Computed values

formula  symmetry  theory  result
Y2Mg11Si  P4/nmm  PBEsol  V/N 23 Å3/atom
Ga2P2HCl  Pmn2_1  r2SCAN+rVV10  magnetization M 0.0 μ_B/atom